Task: estimate the PET-OMat-S (machine-learned potential) result for ordered Hg0.5Zn0.5S (P3m1, trigonal).
Answer: mean atomic volume 23.4 Å^3/atom

Q: What does DFT-PBE give for RuCo (R-3m, rhombohedral)?
A: The mean atomic volume is 12.5 Å^3/atom.

Q: What does PBE+D3(BJ) give for WTiSe2Te2 (P3m1, trigonal)?
A: The mean atomic volume is 22.7 Å^3/atom.

Task: estimate the Stillinger-Weber (force field) result for Cd6SSe4Te (P3m1, trigonal).
Answer: mean atomic volume 28.1 Å^3/atom